DFT results

CsTi(C2O4)2·5H2O (P21/m) by r2SCAN+U+rVV10 => electron effective mass 4.70 m0
PbZrO4 (I41md) by r2SCAN => electron effective mass 0.31 m0
KVO2(SO4) (P212121) by r2SCAN => electron effective mass 1.80 m0
CsCrW2O8 (P-3m1) by r2SCAN+U => electron effective mass 3.20 m0
LiYCdBr6 (P-31c) by r2SCAN+rVV10 => electron effective mass 0.72 m0
C16H18Cl2N4 (P-1) by r2SCAN+rVV10 => electron effective mass 2.10 m0
MgGa4O7 (C2/c) by r2SCAN => electron effective mass 0.34 m0
Nd3DyS6 (R-3) by r2SCAN+rVV10 => electron effective mass 1.70 m0
C6H14N2O10 (P-1) by r2SCAN+rVV10 => electron effective mass 6.00 m0
SrY2F8 (C2/m) by r2SCAN => electron effective mass 1.20 m0
LiCmTi2O6 (Pmc21) by r2SCAN => electron effective mass 3.80 m0
C6H8AgIN2 (P-1) by r2SCAN+rVV10 => electron effective mass 2.40 m0